DFT results

Q: What does PBEsol give for the (11-20) surface of MgSiN2 (P3m1, no. 156) (6.2 Å film)?
A: The E_vac − E_CBM is 3.12 eV.

Q: What does PBE give for the (100) surface of Sr2TiSnO6 (I4/m, no. 87) (11.2 Å film)?
A: The E_vac − E_CBM is 3.76 eV.

Task: estimate the HSE06 result for a (001) film of CsCl (about 14 Å thick, with Rb for the outermost Cs).
Answer: E_vac − E_CBM 1.12 eV

Task: estimate the r²SCAN result for the (11-20) surface of BaCd2P2 (P-3m1) (8.9 Å film).
Answer: E_vac − E_CBM 2.87 eV

In experiments on MgO (Fm-3m), the electron affinity is 1.2 eV.
Task: estimate the LDA result for the (11-20) surface of h-MgO (P63/mmc) (3.5 Å film).
Answer: E_vac − E_CBM 2.49 eV

Q: What does rev-vdW-DF2 give for a sheet of SnSb2Se2Te2 (R3m, no. 160) (1 layer) (remark: doubtful)?
A: The E_vac − E_CBM is 4.50 eV.

Q: What does r²SCAN give for a sheet of Si3H (with Br for the outermost H)?
A: The E_vac − E_CBM is 4.42 eV.

Q: What does HSEsol give for the (100) surface of HgSO4 (Pmn21, no. 31) (6.6 Å film)?
A: The E_vac − E_CBM is 5.26 eV.

Task: estimate the HSE06@PBE result for a sheet of SnSSe (P2/m, no. 10) (2 layers).
Answer: E_vac − E_CBM 5.14 eV

Task: estimate the SCAN result for the (11-20) surface of InGaPAs (R3m, no. 160) (4.1 Å film).
Answer: E_vac − E_CBM 3.62 eV

Task: estimate the rev-vdW-DF2 result for a sheet of HfZrN2Cl2 (C2/m) (2 layers).
Answer: E_vac − E_CBM 4.79 eV

Task: estimate the PBE+D4 result for a (100) film of KAlF4 (about 7 Å thick (on the ordered crystal's own axes), with H for the outermost F).
Answer: E_vac − E_CBM 1.62 eV

Q: What does HSE06+D3(BJ) give for the (11-20) surface of β-CuCl (7.6 Å film)?
A: The E_vac − E_CBM is 3.18 eV.

Q: What does PBEsol give for the (010) surface of YSc2AlN4 (Cm, no. 8) (7.9 Å film)?
A: The E_vac − E_CBM is 2.86 eV.

Q: What does r²SCAN give for a sheet of WMoTe2S2?
A: The E_vac − E_CBM is 3.73 eV.

Q: What does LAK give for the (100) surface of SnHfO4 (Cmmm, no. 65) (10.2 Å film)?
A: The E_vac − E_CBM is 5.80 eV.

Q: What does HSE06@PBE give for the (010) surface of HfSiO4 (Cmmm, no. 65) (16.4 Å film)?
A: The E_vac − E_CBM is 4.90 eV.

Q: What does SCAN give for Ta_Nb in a sheet of NbReS4 (25% Ta)?
A: The E_vac − E_CBM is 4.50 eV.

Task: estimate the r²SCAN result for the (11-20) surface of Ga5P2As3 (R3m, no. 160) (3.9 Å film).
Answer: E_vac − E_CBM 3.61 eV

Q: What does PBEsol give for the (100) surface of KCdSb (P4/nmm) (7.2 Å film)?
A: The E_vac − E_CBM is 3.12 eV.

Task: estimate the r²SCAN result for the (010) surface of InAl2Sb3 (Imm2) (20.2 Å film).
Answer: E_vac − E_CBM 4.09 eV

Task: estimate the LDA result for a sheet of Pt2SSe3 (remark: doubtful).
Answer: E_vac − E_CBM 4.84 eV

Q: What does LDA give for the (11-20) surface of CdHgS2 (P3m1, no. 156) (8.4 Å film)?
A: The E_vac − E_CBM is 4.69 eV.

Q: What does r2SCAN+rVV10 give for a sheet of Sb4Se3Te3 (Cm, no. 8) (1 layer) (remark: doubtful)?
A: The E_vac − E_CBM is 4.29 eV.

Task: estimate the HSE06 result for the (11-20) surface of Al2PAs (P3m1, no. 156) (11.8 Å film).
Answer: E_vac − E_CBM 3.66 eV

Task: estimate the r²SCAN result for the (0001) surface of CoTiO3 (R-3, no. 148) (14.0 Å film).
Answer: E_vac − E_CBM 3.45 eV

Q: What does MS2 give for a sheet of AsSbBrCl2I3 (remark: doubtful)?
A: The E_vac − E_CBM is 3.84 eV.

Task: estimate the HSE06@PBE result for the (110) surface of tetragonal AgInS2 (6.2 Å film).
Answer: E_vac − E_CBM 4.05 eV

Q: What does PBEsol give for the (100) surface of Cd4ZnTe5 (Imm2) (9.2 Å film)?
A: The E_vac − E_CBM is 3.74 eV.

In the lab, AlN (phase not stated) shows an electron affinity of 1.9 eV (clean surface, approximate).
Task: estimate the LDA result for the (110) surface of AlN (F-43m) (9.3 Å film).
Answer: E_vac − E_CBM 3.40 eV

Q: What does HSE03 give for a sheet of Mo2TeS3?
A: The E_vac − E_CBM is 3.88 eV.

Q: What does HSE06@PBE give for a sheet of B2O3 (R-3c, no. 167) (1 layer)?
A: The E_vac − E_CBM is 1.07 eV.